DFT results

Cs2AgRhCl6 (Fm-3m), on the lattice of Rb2AgRhCl6 / SCAN / reciprocal of the direction-averaged inverse hole effective mass 3.110 m₀